{"compound": "ordered Ba0.5Sr0.5TiO3", "space_group": "Pmm2, no. 25", "system": "periodic 2/2 multilayer", "method": "DFT (PBE)", "mean distance from Sr to its 12 nearest neighbours [Å]": 2.809}
{"compound": "SnPbCSi", "space_group": "Pmm2", "system": "1 + 1 superlattice", "method": "PET-OMAD-S (machine-learned potential)", "formation energy [eV per atom]": 0.87}
{"compound": "RuCo4", "space_group": "C2/m", "method": "optB86b-vdW", "net magnetic moment [μB per atom]": 0.93}
{"compound": "YTiC4", "space_group": "Pmmm", "method": "DFT (PBEsol)", "theoretical band gap [eV]": 0.00}
{"compound": "PbCl2", "system": "sheet, two layers, parallel, Cl over a deeper Cl", "method": "HSE06@PBE", "theoretical band gap [eV]": 3.86}
{"compound": "NbWAl10", "space_group": "P321, no. 150", "system": "periodic 2/2 multilayer", "method": "DFT (PBEsol)", "density [g/cm³]": 4.845, "mean distance to the nearest neighbour [Å]": 2.759, "lattice constant a [Å]": 4.922, "lattice constant c [Å]": 17.86, "mean distance from W to its 12 nearest neighbours [Å]": 2.793, "mean distance from Nb to its 12 nearest neighbours [Å]": 2.816}
{"compound": "MoSTe", "system": "2D sheet, parallel-stacked bilayer with Te in the hollow position", "method": "r2SCAN+D3(BJ)", "binding energy of the two layers [J/m²]": 0.451}
{"compound": "FeCoPd", "space_group": "P3m1, no. 156", "method": "DFT (PBEsol)", "theoretical band gap [eV]": 0.00}
{"compound": "Ga3SbPAs", "space_group": "Pmm2, no. 25", "system": "periodic 1/1 multilayer", "method": "HSE06@PBE", "theoretical band gap [eV]": 0.93}
{"compound": "TiSiO4", "space_group": "Cmmm, no. 65", "method": "DFT (PBEsol)", "hole mass (harmonic mean over directions) [m_e]": 1.688}
{"compound": "Ge2P2Te", "system": "sheet, two layers, parallel, P over Ge", "method": "PBE+D3", "work function [eV]": 4.95}
{"compound": "InSe", "system": "2D sheet, bilayer, one layer rotated by 180°, Se at the hollow site", "method": "HSEsol", "theoretical smallest direct gap [eV]": 1.699}